First-principles data

According to PBEsol, CdCs$_{2}$S$_{2}$ in Ibam, #72 has a bulk modulus B$_{0}$ of 22 GPa.
At the r2SCAN level, PdCo3Si4 in R3 shows a bulk modulus B$_{0}$ of 224 GPa.
At the PBEsol level, Cu$_{6}$In$_{2}$N in Fm-3m, #225 shows a bulk modulus B$_{0}$ of 134 GPa.
At the PET-OMat-S (machine-learned potential) level, GePt$_{4}$Si in P4/mmm, #123 shows a bulk modulus B$_{0}$ of 182 GPa.
According to PBEsol, KRb₃BrCl₃F₄ in Amm2, orthorhombic has a bulk modulus B$_{0}$ of 22 GPa.
At the PBEsol level, AuNb$_{7}$ in P4/mmm, #123 shows a bulk modulus B$_{0}$ of 190 GPa.
At the MACE-MPA-0 (machine-learned potential) level, Ag$_{4}$Ga$_{2}$SiSnSr$_{2}$ in C2, #5 shows a bulk modulus B$_{0}$ of 49 GPa.
According to PET-MAD-S 1.6 (machine-learned potential), MgAu2ZnIn in P3m1 has a bulk modulus B$_{0}$ of 83 GPa.
At the MACE-MPA-0+D3(BJ) (machine-learned potential) level, BiLu$_{2}$O$_{6}$Sc in R3, #146 shows a bulk modulus B$_{0}$ of 150 GPa.
According to PBEsol, ZnBi2TiO6 in R3 has a bulk modulus B$_{0}$ of 103 GPa.
According to PET-OMat-S (machine-learned potential), CsSeTeY in R3m, #160 has a bulk modulus B$_{0}$ of 30 GPa.
At the rVV10 level, SrBi2S4 in R-3m shows a bulk modulus B$_{0}$ of 41 GPa.